Simulation summary

When the N–N complex (N_O–N_O) in hexagonal GeO2 (charge -1, spin 1/2, about C1 symmetry, nucleus: O with 2 Ge at 1.72 to 1.79 Å, 5.78 Å from the atom with the most spin) is calculated with PBEsol on HSE06 geometries (remark: this charge is never the stable one), the isotropic ¹⁷O hyperfine coupling a is -10.9 MHz, the axial ¹⁷O hyperfine coupling b (A∥ = a + 2b) is -1.51 MHz, the quadrupole coupling eQVzz/h of ¹⁷O is -7.87 MHz and the net spin on the atom (in its Voronoi cell) is 0.010 electrons.
When Ar trapped at a vacancy of N in MoN (Pnma) is calculated with PBEsol on rescaled r²SCAN geometries (remark: not checked against measurements; the small cell strains the interstitial, raising its energy), the log10 of the vacancies per host atom needed to trap half of the Ar (100 °C) is -54.3, the log10 of the vacancies per host atom needed to trap half of the Ar (400 °C) is -30.1 and the log10 of the vacancies per host atom needed to trap half of the Ar (800 °C) is -18.8.
We ran harmonic transition-state theory on r²SCAN+rVV10//rev-vdW-DF2 on C2H4* + O* -> CH2CH* + OH* on Rh (100) (remark: the same calculation in rev-vdW-DF2 missed its lab check on barriers) and found that its log10 of the forward rate constant in s⁻¹ (200 °C, per site at unit coverages) is 1.1, its log10 of the forward rate constant in s⁻¹ (300 °C, per site at unit coverages) is 3.0, its log10 of the forward rate constant in s⁻¹ (400 °C, per site at unit coverages) is 4.3 and its log10 of the backward rate constant in s⁻¹ (300 °C, per site at unit coverages) is 0.9.
When the etch step *PH2 + *PH → *P + PH3(g) (PH3 forming from PH2 and a neighbouring PH; once the site has reacted with 3 HBr) on adsorbate-free GaP(110) (in-plane cell area of 1.25 nm²) is calculated with r²SCAN+rVV10 (remark: charges from the smooth valence density), the Bader charge of the reacting H atom at the transition state is 0.07 e.
We ran r²SCAN on r²SCAN+rVV10 geometries on a surface O atom (bonded to O and 3 Hf; 2.5 Å below the adsorbate-free surface's top heavy atom; one of 2 alike) beside reacted XeF2 (split into Xe (with no bond to the surface) and 2 × F (on Hf)) on hydroxylated monoclinic HfO2(-111), with 2.3 terminal OH, 2.3 bridging OH and 2.3 H2O per nm² (coverage 0.76 per nm²) (remark: other products may be lower) and found that its Bader charge of O (ground state) is -0.69 e and its range of the initial-state O 1s shifts over the like atoms (highest less lowest) is 0.28 eV.
We ran r²SCAN+rVV10 on the reaction In-O + H2 → In-H + H-O of one molecule with one In-O bond in InGaZnO4 (amorphous) (one 2.2 Å bond, chosen for its low-lying saddle point, between the attacked In (bonded to 5 O) and the leaving O (bonded to 2 Zn and 2 In, at 103°, 104° and 105° to the bond)) (remark: a learned potential made the glass; other bonds change too; includes a lasting rearrangement of the glass) and found that its zero-point correction to the energy of the molecule beside the bond before it reacts (relative to the free gas and the empty glass) is 0.18 eV.
We ran optB88-vdW//rev-vdW-DF2 on the reaction ZrCp2Cl2(g) + 6 SiH3Cl(g) → ZrSi2(s) + 2 CpH(g) + 4 SiCl2(g) + 8 H2(g) (remark: this method missed its lab check, putting depositions too far uphill) and found that its electronic reaction energy is 7.23 eV, its reaction free energy with each gas at 1 bar (200 °C) is 2.53 eV, its reaction free energy with each gas at 1 bar (300 °C) is 1.64 eV and its reaction free energy with each gas at 1 bar (400 °C) is 0.74 eV.
We ran r²SCAN+rVV10 on the band of the rock of CH3 bonded to Pt (the higher in wavenumber of 2 such; one mode per cell) at the reacting site after the step Pt(MeCp)Me3 → Pt(MeCp)Me2* + Me* on uncovered (110) face of molybdenum (simulation cell of 1.1 nm²) (remark: such values missed their lab check in r2SCAN+rVV10; other bonds also changed, which the equation doesn't show; the product may have lower forms) and found that its harmonic wavenumber is 803 cm-1 and its harmonic wavenumber with D in place of H is 601 cm-1.
When Ga on In's site next to N on O's site in bixbyite In2O3 (Ia-3) (charge +1, on the In site with 6 O at 2.13 to 2.23 Å) is calculated with r²SCAN (remark: such values missed their lab check), the initial-state O 1s binding-energy shift from the perfect crystal (one atom 1.8 Å from the defect's centre) is 1.41 eV, the initial-state O 1s binding-energy shift from the perfect crystal (one atom 2.4 Å from the defect's centre) is 0.77 eV, the initial-state O 1s binding-energy shift from the perfect crystal (mean over 2 atoms 2.5 Å from the defect's centre) is 0.31 eV, the initial-state O 1s binding-energy shift from the perfect crystal (one atom 2.7 Å from the defect's centre) is 0.80 eV, the initial-state O 1s binding-energy shift from the perfect crystal (one atom 3.6 Å from the defect's centre) is 0.61 eV and the initial-state O 1s binding-energy shift from the perfect crystal (mean over 2 atoms 3.8 Å from the defect's centre) is 0.17 eV.
We ran HSE06 on Ag_ad on free-standing ML InSe (remark: such sites, shapes and spins missed their lab check) and found that its height of the Ag atom above the sheet's outer atomic plane (charge 0) is 1.62 Å, its Bader charge of the Ag atom (charge 0) is 0.32 e, its net spin moment (charge -1) is 0.0 μB, its distance from the Ag atom to its nearest neighbour, Se (charge -1) is 2.44 Å and its Bader charge of the Ag atom (charge -1) is 0.20 e.
We ran HSE06 ΔSCF on r²SCAN+rVV10 geometries on a C atom (bonded to 3 H and S) of intact adsorbed MeSH on hydroxylated (001) face of anatase-phase TiO2 bearing 4.7 terminal OH groups per square nanometer (θ = 0.78 nm⁻²) (remark: its lab check passed, but had no case like this; the real surface's full reconstruction is left out) and found that its core-level C 1s binding energy (from the vacuum level of the adsorbate-free surface, calibrated to one measured line) is 290.87 eV.
When an ordered monolayer of the alkyne C8H6 (R-C≡CH → RCC* + ½ H2, R = phenyl) on clean Ta(110) single-crystal surface (4.35 molecules/nm², 2 per cell) is calculated with r²SCAN+rVV10 on rev-vdW-DF2 geometries (remark: this kind of calculation missed its lab check; such changes were mostly too negative), the change in work function on coating is -0.89 eV.